{"compound": "BaTa2O3(PO4)2", "space_group": "R-3m", "system": "electrons", "method": "HSE06+SOC", "highest power factor over relaxation time (with a coefficient of at least 100 microvolt per K, 300 K) [×10¹⁰ W/(m K² s)]": 4.8}
{"compound": "KAu(SO4)2", "space_group": "C2/c", "system": "holes", "method": "r2SCAN+SOC", "remark": "The holes are so heavy that they may hop rather than move in bands, which the calculation assumes", "highest power factor over relaxation time (300 K) [×10¹⁰ W/(m K² s)]": 11, "highest power factor over relaxation time (600 K) [×10¹⁰ W/(m K² s)]": 13, "highest power factor over relaxation time (900 K) [×10¹⁰ W/(m K² s)]": 13}
{"compound": "thallous tungstate (Tl₂WO₄)", "space_group": "P3̄m1, #164", "system": "holes", "method": "r2SCAN+SOC", "highest power factor over relaxation time (300 K) [×10¹⁰ W/(m K² s)]": 16, "highest power factor over relaxation time (600 K) [×10¹⁰ W/(m K² s)]": 22, "highest power factor over relaxation time (900 K) [×10¹⁰ W/(m K² s)]": 23}
{"compound": "ordered BeTe₀.₆Se₀.₄", "space_group": "I4̄m2, #119", "system": "electrons", "method": "HSE06+SOC", "highest power factor over relaxation time (300 K) [×10¹⁰ W/(m K² s)]": 6.5, "highest power factor over relaxation time (600 K) [×10¹⁰ W/(m K² s)]": 19, "highest power factor over relaxation time (900 K) [×10¹⁰ W/(m K² s)]": 36}